First-principles data

Formula; System; Functional; Remark; Log10 of the uptake rate on O-covered Ru over that on HfO2 (250 °C); Log10 of the uptake rate on O-covered Ru over that on HfO2 (400 °C)
Ru(0001), with a quarter layer of O in hcp hollows (2×2) versus amorphous HfO2 with 6.7 OH per nm²; initial uptake of MoO2Cl2 with no inhibitor, precursor at 10 Pa; transition-state theory on optB88-vdW//r2SCAN+rVV10 (no better than guessing on published processes); "r2SCAN+rVV10 missed its lab check on sticking probabilities; first steps on ideal surfaces, not a film's selectivity; one patch of a glass that a learned potential made; this approach missed its lab check on selectivity; uptake on O-covered Ru may be too high"; 0.0; 0.0